First-principles data

ordered Ga₁.₅Al₁.₅N₂P (P4̄m2, tetragonal), selenium substitutional on phosphorus, 1 in every 8 substituted; r2SCAN meta-GGA; energy of substitution: 0.85 eV
La₂Y₂Sb₃Bi (I4/mmm, tetragonal); MACE-MPA-0 (machine-learned potential); G_VRH: 31.28 GPa; Young's modulus (Voigt–Reuss–Hill average): 78.21 GPa; elastic stiffness c11: 125.0 GPa; elastic stiffness c12: 14.41 GPa; elastic stiffness c13: 15.34 GPa; elastic stiffness c33: 129.3 GPa